Calculations on the reaction AsH2C(CH3)3(g) → AsHC(CH3)3* + H* (dissociative adsorption) at the two atoms of the upper terrace's last dimer (bare Si and bare Si) on clean vicinal Si(001)-2×1 with rebonded SB steps (4.73 nm² surface cell) with rev-vdW-DF2//r²SCAN+rVV10 (remark: r2SCAN+rVV10 missed its lab check on barriers; a bare dimer is flat rather than buckled in some state; a structure isn't fully relaxed; the steps were kept buckled, though a level form with spins is lower in some methods) yield a reverse activation energy of 1.60 eV. With r²SCAN+rVV10//rev-vdW-DF2, we obtain for Ni(Me-amd)2 adsorbed on Si-terminated NiSi2(111) (Me-amd: N,N'-dimethylacetamidinate) (remark: the same calculation in rev-vdW-DF2 missed its lab check on binding energies) a Gibbs adsorption energy within the harmonic approximation at 200 °C and 10 Pa of -2.54 eV, a Gibbs adsorption energy within the harmonic approximation at 300 °C and 10 Pa of -2.19 eV and a Gibbs adsorption energy within the harmonic approximation at 400 °C and 10 Pa of -1.85 eV. With hybrid DFT (HSE06), we obtain for Sn interstitial migration in GaN (gallium nitride) (path: the lowest for long-range travel within one plane, charge +2) (remark: not checked against measurements) an activation energy for migration of 1.28 eV. With PBE0-D3(BJ)//ωB97X-D3(BJ), we obtain for the gas-phase dissociative electron attachment e⁻ + GaMe2(NiPr2) → GaMe2⁻ + NiPr2 (remark: not checked against measurements) a thermochemical threshold E_th(0 K) of 2.30 eV.